Calculated properties

Compound, Symmetry, Theory, Mixing energy relative to MgO and ZnO in the Fm-3m structure [meV/atom]
ordered Mg0.5Zn0.5O, No. 123, SevenNet-l3i5+D3(BJ) (machine-learned potential), -1.649